Within PET-MAD-S 1.6 (machine-learned potential), stannite InZn₂CuS₄ (uniaxial strain ε = +2.4% along [110]) is found to have an E_strain of 2.679 meV/atom and an axial stress under uniaxial loading (tensile positive) of 1.763 GPa.